Calculated properties

Mo4Se7Te in Cm, -1% uniaxial strain along [001]; GFN1-xTB (tight binding); calculated E_gap: 1.18 eV
AlMnVC in P3m1, ordering with P3m1 symmetry, 33% of pairs unlike; MACE-MPA-0 (machine-learned potential); shear modulus (VRH average): 98.58 GPa; VRH Young's modulus: 246.7 GPa; frequency of the highest optical mode at Γ in the computed cell: 551.4 cm-1; relative energy E_rel (reference: P-6m2 ordering): -11.98 meV atom⁻¹
ordered W0.5Mo0.5S2 in R3m, (0001) in-plane biaxial strain of +1%; GFN1-xTB (tight binding) (remark: doubtful: it relaxed to a cell whose proportions differ from the given one's by over 8%); electron effective mass m*: 0.82 m₀
Ag5CuSb2 in Pm; PBE+D3(BJ); formation enthalpy: 0.08 eV/atom
BiCuNiAg in P3m1, lattice fixed to that of AgAuCuBi; DFT (PBEsol); mean density of states in a window of roughly ±0.2 eV centred on EF: 0.488 states/eV per atom
Ni4CoFe5 in P2/m, (001) in-plane biaxial strain of +1%; DFT (PBEsol); magnetic moment: 1.65 μ_B/atom
Pb3Si5 in P3m1, [11-20]–[1-100] shear strain: +4.5%; DFT (PBE); mean density of states in a window of roughly ±0.2 eV centred on EF: 0.265 states/eV per atom
simple cubic Bi in Pm-3m; r2SCAN meta-GGA; K0: 51 GPa [observed: Bi (R-3m): bulk modulus = 32.6 GPa]